Formula; System; Method; Remark; Result
the gas-phase protolysis WCl5 + HBr → WBrCl4 + HCl; -; transition-state theory with Eckart tunneling on r²SCAN-D4//ωB97X-D3(BJ); "the same calculation in ωB97M-V missed its lab check on rates; strong spin-orbit coupling is left out"; "log10 of the high-pressure-limit rate constant (cm³ molecule⁻¹ s⁻¹) at 100 °C -13.4; log10 of the high-pressure-limit rate constant (cm³ molecule⁻¹ s⁻¹) at 200 °C -13.3; log10 of the high-pressure-limit rate constant (cm³ molecule⁻¹ s⁻¹) at 300 °C -13.2; log10 of the high-pressure-limit rate constant (cm³ molecule⁻¹ s⁻¹) at 400 °C -13.1"
CuCl(110) surface; reaction Cu* + Cl* + H(Me2amd)(g) → Cu(Me2amd)* + HCl(g) (Me2amd = N,N'-dimethylacetamidinate) at a top Cu atom (originally bonded to 3 Cl), 1.60 nm² cell; r²SCAN+rVV10; "not checked against measurements; the whole slab distorted, so it may not be the real surface"; reaction energy for uptake of the ligand -0.11 eV
amorphous In-Ga-Zn oxide (In:Ga:Zn = 5:1:3); "In atom (bonded to 5 O; to 6 O without the defect; 2.39 Å from the defect) at an O vacancy holding one H (charge -1; as H on metal; the missing O was bonded to 2 In and 2 Zn; nearest metals Zn at 1.7 Å, Zn at 2.0 Å, In at 2.3 Å, In at 2.4 Å and Ga at 3.5 Å)"; DFT (r2SCAN); "such values missed their lab check, which had only other elements; a learned potential made the glass; it may ionize in a larger cell; metals trap two of the electrons, and in HSE06 such forms are almost never as stable as charge +1; the sign means little, as η is near 1"; "¹¹⁵In C_Q -170 MHz; EFG tensor asymmetry 0.93"
gas-phase protonolysis MoO2F2 + (CH3)2NNH2 → MoO2(CH3N(CH3)NH)F + HF; -; ωB97X-D3(BJ); -; "internuclear separation of the reacting Mo–F bond in the first reactant 1.84 Å; first-reactant Mayer bond order for the Mo–F bond that undergoes reaction 0.82; net charge on the Mo atom in reactant 1 by Hirshfeld partitioning 1.10 e; R_H–N (reacting bond in reactant 2) 1.01 Å; Mayer bond index for the H-N bond that reacts in the second reactant 0.99"